{"compound": "Sn2Ba3", "space_group": "P4_32_12", "system": "(1 0 2) slab", "method": "r2SCAN+rVV10", "E_surf [J/m²]": 0.60}
{"compound": "CaAl9ZrO15(BO3)", "space_group": "P63/m", "method": "DFT-HSE06", "calculated band gap [eV]": 6.68}
{"compound": "Cu3PtY4", "space_group": "Pmm2", "method": "DFT-r2SCAN", "net magnetic moment μ [μ_B/atom]": 0.00}
{"compound": "Mg3TeSe2", "space_group": "C2/c", "method": "DFT-r2SCAN", "elastic shear modulus [GPa]": 40, "Young's modulus of elasticity [GPa]": 99}
{"compound": "FeMn3S6", "space_group": "R-3", "method": "Boltzmann equation in r2SCAN", "remark": "without scattering by electrons or spins; metallic, and in good metals electrons carry most of the heat; the lattice part leaves out scattering by electrons, so may be too high", "κL anisotropy (max/min) at 300 K from the r²SCAN phonon BTE": 1.45, "lattice thermal conductivity along the least conductive direction at 300 K (BTE, r2SCAN) [W/m-K]": 1.63, "orientation-averaged phonon thermal conductivity at 300 K from r²SCAN Boltzmann transport calculations [W/m-K]": 2.12}
{"compound": "TiIn2O5", "space_group": "Pnma", "method": "G0W0 from r2SCAN", "calculated Eg,dir − Eg (G0W0, no excitonic effects) [eV]": 0.03}
{"compound": "ZnCd2Te3", "space_group": "Cc", "system": "temperature: 900, bands: hse06, carriers: holes, doping: 19", "method": "phonons at Γ and the response to a field (r2SCAN+rVV10)", "DC dielectric constant specified in the AMSET settings": 10.5, "effective polar phonon energy [meV]": 22}
{"compound": "double perovskite TaAlCa2O6", "method": "DFT-HSE06", "calculated band gap [eV]": 5.87}
{"compound": "Li2CdAl", "space_group": "Pmma", "method": "DFT-r2SCAN", "net magnetic moment μ [μ_B/atom]": 0.00}
{"compound": "BiPt2Sc5", "space_group": "I4/mcm", "method": "DFT-r2SCAN", "atomic volume [A^3/atom]": 21.6}
{"compound": "ordered MgTe0.25Se0.75", "space_group": "R3m", "method": "r2SCAN+rVV10", "lattice thermal conductivity along the most conductive direction at 300 K (BTE, r2SCAN) [W/m-K]": 13.09}
{"compound": "Ba5Bi2O2", "space_group": "C2/m", "method": "r2SCAN+rVV10", "crystallographic density Dx [g/cm^3]": 5.25, "decomposition energy (negative if stable) [meV per atom]": 144, "cohesive energy of the solid [eV per atom]": 4.27}
{"compound": "IrHgIn3", "space_group": "Pm-3m", "method": "Ziman's formula (on r2SCAN's electron-phonon coupling, with PBEsol's spin-orbit correction)", "r2SCAN phonon-limited temperature coefficient of resistivity α at 300 K with any correction for spin-orbit coupling [% per K]": 0.341}
{"compound": "perovskite MnRbF3", "space_group": "Pm-3m", "method": "Meep, on r2SCAN+rVV10 with the gap of HSE06", "extinction ratio of the wire-grid polariser at a wavelength of 193 nm [dB]": 0.5, "193 nm transmittance as a wire-grid polarizer [%]": 93}
{"compound": "Zr5YO12", "space_group": "P1", "system": "(0 1 -1) slab", "method": "DFT-r2SCAN", "E_surf [J/m²]": 1.33}
{"compound": "Be2CaTe3", "space_group": "Cc", "method": "Boltzmann equation in r2SCAN", "off-diagonal fraction κOD/κL at 300 K (BTE, r2SCAN) [%]": 3.70, "κL anisotropy (max/min) at 300 K from the r²SCAN phonon BTE": 1.31, "lattice thermal conductivity along the least conductive direction at 300 K (r2SCAN) [W/m-K]": 2.27, "average frequency-normalised phonon linewidth at 300 K (Boltzmann transport, r2SCAN) [%]": 1.89, "orientation-averaged phonon thermal conductivity at 300 K from r²SCAN Boltzmann transport calculations [W/m-K]": 2.53}
{"compound": "La4GaTe3", "space_group": "P2/c", "method": "DFT-r2SCAN", "phonon-limited resistivity at 300 K along the most conductive direction (r2SCAN) [micro-ohm cm]": 44.96}
{"compound": "ZnNi7As2", "space_group": "I4/mmm", "method": "DFT-r2SCAN", "net magnetic moment μ [μ_B/atom]": 0.00}
{"compound": "HfP2S6", "space_group": "Fdd2", "method": "BSE on r2SCAN", "linear dichroism in S K-edge XAS [Mb]": 0.45, "Bethe-Salpeter exciton binding energy Eb of the first S 1s absorption peak [eV]": 1.1}
{"compound": "Si2BP", "space_group": "I-42d", "method": "a model fitted to full electron-phonon transport (PBEsol, on bands fitted to HSE06's)", "maximum n-type power factor (direction-averaged, from a model fitted to full matrix elements) [μW/(cm K²)]": 51}
{"compound": "Zr5AlSn2", "space_group": "I4/mcm", "system": "(210) surface", "method": "DFT-r2SCAN", "work function [eV]": 3.94}
{"compound": "double perovskite Ba2MgWO6", "space_group": "Fm-3m", "system": "temperature: 300, mass of: Mg, mass: 65.4", "method": "Boltzmann equation in r2SCAN, with Mg's mass set to 65.4", "wave-like tunneling fraction of the lattice thermal conductivity at 300 K from the Boltzmann transport equation in r2SCAN with the mass of one element altered [%]": 3.73, "four-phonon contribution to the total scattering rate of heat-carrying phonons at 300 K with one element's mass modified (BTE, r2SCAN) [%]": 6.7, "phonon mean free path at 50% cumulative lattice thermal conductivity at 300 K (BTE, r2SCAN, one element's mass changed) [nm]": 26.9, "BTE-calculated LTC along the a axis at 300 K using r2SCAN with one element assigned a different mass [W/m-K]": 6.64, "r2SCAN lattice thermal conductivity κ_lat in the b direction at 300 K from the Boltzmann transport equation with one element's mass altered [W/m-K]": 6.64, "κL along c at 300 K (r2SCAN BTE, mass of one atomic species changed) [W/m-K]": 6.64}
{"compound": "MgTiN2", "space_group": "R-3m", "system": "(10-14) surface", "method": "r2SCAN+rVV10", "ionisation energy [eV]": 4.35}
{"compound": "MoYN3", "space_group": "Pna2_1", "method": "r2SCAN+rVV10", "atomic volume [A^3/atom]": 12.1}